compound & space group & system & functional & calculated E$_g$ (direct) [eV] \\
\hline
ordered Sn$_{0.5}$Si$_{0.5}$S$_2$ & P2, monoclinic & - & PBE & 1.564 \\
LiAgTe & F$\bar{4}$3m, cubic & - & HSE06 & 1.645 \\
InGaAlAs$_3$ & Imm2, orthorhombic & - & HSE06@PBE & 1.247 \\
Si2CO6 & C2 & - & GW (G0W0 from PBE) & 9.048 \\
CsLaCl$_4$ & R$\bar{3}$m, rhombohedral & at p = 6 GPa & WC & 4.467 \\
Pb$_2$HfTiO$_6$ & P4/mmm, tetragonal & at p = 20 GPa & PBE0 & 3.449 \\
NaLiIr$_2$O$_4$ & P2/m, monoclinic & ε$_{biax}$ = +2.4% in the (010) plane, all other strains zero & HSE06@PBE & 2.835 \\
InGa$_2$P$_3$ & P3m1, trigonal & (11$\bar{2}$0) in-plane biaxial strain of -1.2% & rSCAN & 1.250 \\